Relaxed structures from a DFT study of the etch step (*O)2(*SiF)SiF + F(g) → (*O)(*SiF)SiF2 + *O• (F• breaking the Si-O back bond, from the Si side; O inserted in two of its back bonds) on Si(100)-(2×1), with one F on each dimer atom

They can include metastable forms and reference structures, such as a clean host or a free molecule. Learned potentials proposed many of the starting structures, and made any amorphous part.

A slab (F9H16O2Si56, net moment 1 μB), relaxed in r2SCAN+rVV10 with the first 32 atoms held:
83
Lattice="10.8715 0 0 0 10.8715 0 0 0 25" pbc="T T F"
H 0.806 0.806 6.004
H 6.24 0.804 6
H 1.912 1.912 6.004
H 7.35 1.914 6
H 3.523 3.523 6.004
H 8.957 3.522 6
H 4.63 4.63 6.004
H 10.068 4.632 6
H 0.804 6.24 6
H 6.241 6.241 6.004
H 1.914 7.35 6
H 7.348 7.348 6.004
H 3.522 8.957 6
H 8.959 8.959 6.004
H 4.632 10.068 6
H 10.066 10.066 6.004
Si 0 0 6.927
Si 5.436 0 6.927
Si 2.718 2.718 6.927
Si 8.154 2.718 6.927
Si 0 5.436 6.927
Si 5.436 5.436 6.927
Si 2.718 8.154 6.927
Si 8.154 8.154 6.927
Si 4.077 1.359 8.286
Si 9.513 1.359 8.286
Si 1.359 4.077 8.286
Si 6.795 4.077 8.286
Si 4.077 6.795 8.286
Si 9.513 6.795 8.286
Si 1.359 9.513 8.286
Si 6.795 9.513 8.286
Si 2.714 0.021 9.643
Si 8.134 0.018 9.644
Si 5.466 2.684 9.631
Si 8.205 5.399 9.649
Si 2.692 5.45 9.646
Si 0.005 8.134 9.638
Si 5.421 8.166 9.63
Si 10.851 2.743 9.659
Si 4.091 4.06 10.905
Si 6.829 6.795 10.901
Si 9.506 9.513 10.938
Si 1.355 1.402 10.987
Si 4.07 9.537 11.004
Si 6.794 1.35 11.074
Si 9.535 4.066 11.126
Si 1.325 6.785 11.061
Si 5.462 5.433 12.192
Si 10.844 0.013 12.266
Si 2.753 2.755 12.318
Si 8.144 8.145 12.263
Si 2.686 8.212 12.356
Si 5.425 10.832 12.43
Si 8.122 2.718 12.489
Si 0.012 5.433 12.555
Si 4.031 6.708 13.525
Si 9.484 1.24 13.738
Si 4.01 1.339 13.712
Si 6.66 4.125 13.74
Si 1.819 4.386 13.744
Si 6.749 9.355 13.723
Si 1.251 9.526 13.697
Si 9.394 6.828 13.762
O 2.941 5.572 14.033
Si 2.221 0.379 14.927
Si 5.761 7.551 14.926
Si 10.314 8.639 14.93
Si 8.556 10.298 14.926
Si 0.453 1.99 14.995
Si 7.558 5.922 14.955
Si 5.133 2.885 15.065
O 1.876 3.815 15.337
F 6.017 2.134 16.179
Si 3.288 3.857 16.222
F 5.373 8 16.411
F 10.739 8.28 16.432
F 8.191 10.688 16.433
F 2.699 10.812 16.391
F 10.859 2.337 16.481
F 7.946 5.54 16.462
F 3.516 5.302 16.809
F 3.007 2.882 17.428
